Calculated properties

Crystal & Space group & Case & Theory & Remark & Result \\
\hline
perovskite KTaO3 with 1 Nb for Ta in 8 formula units & - & stress-free, space group R3m, pseudocubic axes a ≤ b ≤ c, single domain at 0 K and fixed strain & DFT-PBEsol & the same calculation in r2SCAN+rVV10 missed its lab check; functionals disagree on whether it's polar; the soft mode is very sensitive to the pseudopotentials; seems to include a switch that may be irreversible; the cell is polar, so this may be a frozen ferroelectric's response & effective k value along c over ±1 MV/cm 176; dielectric polarization induced by a c-axis bias of 1 MV/cm of the stiffer polarity 10.54 μC cm⁻²; W$_{st}$ at 1 MV/cm (along c, stiffer sense) 4.07 J/cm³; dielectric polarization induced by a c-axis bias of 1 MV/cm of the softer polarity 20.50 μC cm⁻²; stored energy density at 1 MV/cm along c (softer field polarity) 3.98 J/cm³ \\
Si₂Ge≡Ge• centre near the SiO$_2$/relaxed Si$_{0.25}$Ge$_{0.75}$(001) interface & - & 1.4 Å into the Si0.25Ge0.75 from interface 1, total charge 0, reaction: Ge• + HCl → Ge-Cl + H & HISS + transition-state theory with a kT/h prefactor & one path at one site in one model; the released atom ends up bonded, not free; not checked against measurements & log₁₀ of the forward reaction rate (s⁻¹) including zero-point energy at 125 °C 0.6; log₁₀ of the forward reaction rate (s⁻¹) including zero-point energy at 400 °C 5.9; zero-point-corrected log10 of the reverse reaction rate in s⁻¹ at 125 °C -1.2; zero-point-corrected log10 of the reverse reaction rate in s⁻¹ at 400 °C 4.8 \\
bilayer of GaSe-type Ga2SSe (S-Ga-Ga-Se from the bottom) on ZrS2 in AbC BaaB stacking & - & sites lettered from the bottom, anions in capitals, strained to a common lattice & DFT (LDA) & not checked against measurements & energy relative to AbC AccA stacking 18.87 meV per unit cell; vertical separation between the closest atomic planes of neighboring layers 2.960 Å; potential step (top vacuum minus bottom vacuum) 190.4 mV; interlayer shear frequency ω$_S$ in the rigid-layer model 13.1 1/cm; LB mode frequency (rigid-layer approximation) 32.5 1/cm \\
AlIr & Pm-3m, no. 221 & interstitial O atom paired with an Al monovacancy & RPBE + defect scattering theory & not checked against measurements; only metastable, as the same atoms are lower as a pair & dilute-limit defect resistivity per at.% 39.6 μΩ cm per at.% \\
a free-standing (111) film of 10 cation layers cut from polar orthorhombic (Pca21) HfO2 & - & polar axis c, with 4 H2O taken up on each face and 1 × (H⁺ taken off on the positive face and H⁺ added on the negative face) per 45 Å² cell & r2SCAN+rVV10 & not checked against measurements & average cation Bader charge in cation layer 7 (counted from the positive polar surface) 2.66 e; average cation Bader charge in cation layer 8 (counted from the positive polar surface) 2.67 e; average cation Bader charge in cation layer 9 (counted from the positive polar surface) 2.66 e; average cation Bader charge in cation layer 10 (counted from the positive polar surface) 2.66 e \\
polar orthorhombic (Pca21) HfO2 with Mg on 6.25% of the cation sites and Mo on 6.25% of the cation sites & - & stress-free, one quasi-random Hf28Mg2Mo2O64 cell, uniform polarization reversal with oxygen crossing the cation planes, through Pbcm & DFT-PBEsol & not checked against measurements & switching barrier E$_b$ 145.3 meV per formula unit; energy difference between the reversed and initial states at fixed dopant positions 3.3 meV per formula unit; ½ΔP on switching, c-axis component 68.9 μC cm⁻² \\
amorphous In-Ga-Zn-O (In:Ga:Zn = 2:3:1) & - & O atom (neighbours Ga at 1.87 Å (which has 4 O), Zn at 1.89 Å (4 O), In at 2.15 Å (6 O), In at 2.20 Å (6 O); 3.97 Å from the defect) at an O vacancy (charge 0; the missing O was bonded to 1 In and 2 Ga; nearest metals In at 1.3 Å, Ga at 1.8 Å, Ga at 2.4 Å, In at 3.3 Å and Zn at 3.5 Å) & DFT (r2SCAN) & such values missed their lab check; a learned potential made the glass; the sign means little, as η is near 1 & ¹⁷O quadrupole coupling constant (C_Q) 1.06 MHz; η (EFG) 0.91 \\
Si cluster model Si(SiH$_3$)$_3$-H undergoing Si-H oxidation by aqueous HO$_2$⁻ & - & 2 further explicit waters, etchant at 1 mol/L, multistep oxidation & ωB97M-V/C-PCM//B3LYP-D4 & this method missed its lab check; the change with temperature is unreliable; probably too high, as this functional overestimates saddles with a long O-O bond & lg(k/s⁻¹) per bond from Eyring theory at 80 °C and c(etchant) = 1 mol/L -1.7 \\
an O vacancy with added F near the interface of HfO2/SiO2 on Si(001) (model 2) & - & 0.0 Å into the Si from interface 1, the upper (001) face of Si against SiO2 & TASK & one site in one model; one charge is only metastable; the same calculation in HSE06 missed its lab check & ε(0/-1) − E$_{VBM}$, Si -0.03 eV \\
gaseous ScCl2(OSiMe3) & - & name: dichloro(trimethylsiloxo)scandium & ωB97X-D3(BJ) & - & zero-point vibrational energy 3.222 eV \\
the reaction NH3* → NH2* + H* on Mo(321) precovered with 7.2 Cl per nm² & - & 1.11 nm² cell & harmonic transition-state theory on rev-vdW-DF2 & this method missed its lab check on clean surfaces' barriers & log10 k$_f$(200 °C) in s⁻¹ 3.7; log10 k$_f$(300 °C) in s⁻¹ 5.2; log10 k$_f$(400 °C) in s⁻¹ 6.3; log10 of the site-normalized backward rate constant in s⁻¹ at unit coverages, 300 °C -1.4 \\
adsorbed antimony cluster of 4 atoms on clean TiC(100) & - & unreacted with the surface & RPBE & the same calculation in r2SCAN+rVV10 missed its lab check & energy of the heaped or upright form relative to the flat-lying form 1.06 eV \\
short-circuited Ir(001)/PbTiO$_3$(001)/Ir(001) capacitor with a tetragonal P4mm film & - & 16 cation planes thick, ending in TiO2 below and PbO above, fcc Ir strained to fit the film, abrupt single-domain model & RPBE on r2SCAN+rVV10 geometries & not checked against measurements; carriers spilled into the film in r2SCAN+rVV10, so barriers and fields reflect a pinned band edge, not the interface & difference in average electron barrier height of the two interfaces (polarization up minus down) 0.63 eV \\
free-standing (011) slab of polar orthorhombic (Pca21) Hf$_{0.5}$Zr$_{0.5}$O$_2$ with 8 cation layers & - & polar axis c, Hf and Zr in alternate planes, with 1 × (O replaced by NH) on each face per 37 Å² cell & r2SCAN+rVV10 & not checked against measurements & energy of the uncleaved crystal above the bulk monoclinic phase (space group P21/c) 38.7 meV per cation \\
hydroxylated α-Al2O3(1-102), with 4.1 terminal OH and 4.1 bridging OH per nm² & - & surface O atom (bonded to 3 Al; 2.5 Å below the adsorbate-free surface's top heavy atom; one of 2 alike) beside intact adsorbed acetic acid, coverage 0.82 per nm² & r2SCAN+rVV10 & a bond of the surface opens & shortest O-Al bond distance 1.77 Å; largest bond length d(O–Al) 1.81 Å \\
beta-Ga$_2$O$_3$ & - & Ti incorporated on the Ga sublattice paired with an interstitial H atom, on the Ga site with 6 O neighbours at a mean 2.00 Å, net spin 0 μB at charge +2 and 1 μB at charge +1, in a metastable form at charge +1 & hybrid DFT (HSE06) & the pair isn't bound at some charges & charge-state transition level (2+/+) referenced to the VBM 3.18 eV; charge-state transition level (2+/+) under the CBM 1.03 eV \\
InGaZnO$_4$ with an amorphous structure & - & one Ar atom, at one cell's bottleneck, centred 1.95 Å from the nearest atom of the undisturbed glass, closest contact Ar to O 2.51 Å & r2SCAN+rVV10 & a learned potential made the glass; bonds of the glass change; the gas only turns or shifts at the saddle; the barrier is only a lower bound for its path; a lower path may be missing; the top is approximate, as no saddle converged & hop distance over the barrier 0.3 Å; max. net displacement of a matrix atom in the diffusion jump 1.7 Å; migration energy E$_m$ for that individual jump from its shallower side, computed with coarser settings 0.25 eV; single-hop migration barrier from the deeper site (coarser settings) 0.78 eV \\
reaction Cu(Me-amd)* → Cu* + Me-amd* on Al-terminated θ-CuAl2(001) precovered with 6.2 C2H5 per nm² & - & 1.46 nm² cell, Me-amd: N,N'-dimethylacetamidinate & harmonic transition-state theory on rev-vdW-DF2 & this method missed its lab check on clean surfaces' barriers; the surface itself rearranges; the layer rearranges into a higher form than its reference, and a lower one may exist; the layer has a lower arrangement that the search missed; the barrier may be far too high, as the path may not begin at the reactant's lowest pose; the saddle has no imaginary mode on a rigid slab; may be too fast, as any rise to the separated fragments isn't counted & log10 k$_f$(200 °C) in s⁻¹ 7.5; log10 k$_f$(300 °C) in s⁻¹ 8.2; log10 k$_f$(400 °C) in s⁻¹ 8.7 \\
amorphous HfO2 on amorphous In3GaZn2O8 & - & O atom (bonded to 1 Zn at 1.98 Å, 1 Hf at 2.01 Å and 1 In at 2.11 Å; 6.5 Å from the defect's centre; 0.7 Å into the amorphous In3GaZn2O8 from the interface) at an O vacancy with added 2 H (charge +4; 0.3 Å into the amorphous In3GaZn2O8 from the interface) in a stack & PBEsol ΔSCF on HSE06 geometries & atoms' shifts narrowly missed their lab check; one small model of the interface; includes a wider rearrangement of the stack; the passivant doesn't stay bonded at the defect & O 1s binding energy shift with respect to the same atom without the defect 0.58 eV; initial-state term of ΔE$_B$(O 1s) relative to the same atom in the defect-free model 0.57 eV; final-state term of ΔE$_B$(O 1s) relative to the same atom in the defect-free model 0.01 eV \\
4H-SiC & - & Ga incorporated on the Si sublattice paired with vanadium incorporated on the Si sublattice, 4H polytype, charge 0, on the Si site with 4 C at 1.89 to 1.90 Å and the Si site with 4 C at 1.88 to 1.89 Å & DFT (r2SCAN) & - & net Bader charge of one carbon atom located 1.2 Å from the centre of the defect -2.09 e; C Bader charge averaged over 2 atoms of the type with the lower signed value among 2 types 2.5 Å from the defect center -2.55 e; q$_{Bader}$(C) at 2.5 Å from the defect centre (mean of 2 atoms, higher-valued of 2 distinct sets there) -2.40 e; average partial charge from Bader analysis of 2 silicon atoms 2.7 Å away from the defect center 2.78 e; net Bader charge of one carbon atom located 3.3 Å from the centre of the defect -2.40 e; net Bader charge of one carbon atom located 3.4 Å from the centre of the defect -2.53 e \\
alpha-WB & I4$_1$/amd, no. 141 & - & RPBE + Boltzmann transport & the same calculation in r2SCAN missed its lab check & phonon-limited electrical resistivity along a at 673 K 38.7 μΩ cm; phonon-limited electrical resistivity along c at 673 K 54.6 μΩ cm; orientationally averaged phonon-limited resistivity at 673 K 42.9 μΩ cm \\
Sn(NMe2)4 adsorbed on fluorinated rutile TiO2(110), with 5.2 terminal F and 5.2 bridging F per nm² & - & coverage 0.87 per nm², intact & r2SCAN+rVV10 & the gap nearly closes, so it's sensitive to the cell and method; the surface is metastable, as it has a lower form & Bader charge on the adsorbate (net, positive for electron loss) 1.55 e; E$_{vac}$(after adsorption) − E$_{vac}$(before adsorption) -2.79 eV; magnitude of the net Hirshfeld spin moment on the adsorbate 1.75 μ_B \\
P in-diffusion at Rh(211) (stepped surface) & - & 1.4 P atoms/nm², from its most stable site on the surface to that 2.15 to 4.3 Å deep & RPBE on rescaled rev-vdW-DF2 geometries & not checked against measurements; a lower route may have been missed & E$_a$ (overall, without ZPE) 3.60 eV \\
one Ta atom adsorbed on the Pt(111) slab with an applied equibiaxial tensile strain of 1.5% & - & - & r2SCAN+rVV10 & this method missed its lab check on metal adatoms; the slab's magnetism may be an artefact & adsorption energy relative to the free atom (negative = bound) -8.514 eV \\